(100)-oriented tetragonal Zr2Ni2Sn surface in P42/mnm, 10.5 Å thin film
functional: vdW-DF
density of states within about 0.2 eV of the Fermi level: 0.761 states/eV per atom